{"formula": "interstitial oxygen in amorphous indium gallium zinc oxide (In:Ga:Zn = 1:1:2)", "case": "at a site where it rests at charge 0 as a peroxide ion, with O bonded to Ga at 1.90 Å, In at 2.47 Å, and O bonded to Ga at 1.89 Å, Zn at 2.03 Å, Fermi level at the conduction band minimum, against ½O2", "xc": "DFT (r2SCAN)", "remark": "a learned potential made the glass; not checked against measurements, and a related check on crystals missed; one site in one model", "formation energy (charge 0) [eV]": 0.78}